According to r²SCAN+rVV10, the 237Np Mössbauer parameters of orthorhombic NpI$_{3}$Cl (Cmcm) has a δ(Np) relative to NpAl$_{2}$ of 1 mm/s.

According to r²SCAN+rVV10, the 237Np Mössbauer spectrum of NpSe4Cl6 (P-1) has a δ(Np) relative to NpAl$_{2}$ of -6 mm/s.

At the r2SCAN level, the 237Np Mössbauer spectrum of Rb2PtNpO6 (I4/mmm) shows a δ(Np) relative to NpAl$_{2}$ of -68 mm/s.

According to r2SCAN, the 237Np Mössbauer spectrum of Ba2NpHfO6 (C2/m) has a δ(Np) relative to NpAl$_{2}$ of -11 mm/s.

At the r2SCAN level, the 237Np Mössbauer parameters of tetragonal AlRhNpO$_{6}$ (P4$_{2}$nm) shows a δ(Np) relative to NpAl$_{2}$ of -58 mm/s.

According to r²SCAN+rVV10, the 237Np Mössbauer spectrum of Cs3KNp2Te6 (C2/m) has a δ(Np) relative to NpAl$_{2}$ of 5 mm/s.

At the r²SCAN+rVV10 level, the 237Np Mössbauer parameters of monoclinic Cs$_{3}$Y$_{2}$NpTe$_{6}$ (C2/m) shows a δ(Np) relative to NpAl$_{2}$ of 25 mm/s.

According to r²SCAN+rVV10, the 237Np Mössbauer parameters of monoclinic NpSe$_{2}$Br$_{2}$ (C2/m) has a δ(Np) relative to NpAl$_{2}$ of 10 mm/s.